DFT results

Crystal, Case, Functional, Remark, Isotropic ²⁹Si hyperfine coupling a [MHz], Axial ²⁹Si hyperfine coupling b (A∥ = a + 2b) [MHz]
Si (elemental silicon), "(O_{i} + Pt_{Si}) complex, charge -1, spin 1/2, about Cs symmetry, nucleus: Si with 1 Pt at 2.29 Å and 3 Si at 2.32 to 2.40 Å, 2.29 Å from the atom with the most spin", r2SCAN on HSE06 geometries, "sensitive to the k-mesh; rough, as it's sensitive to the k-mesh; the isotropic part lacks core polarization", 21.3, -0.41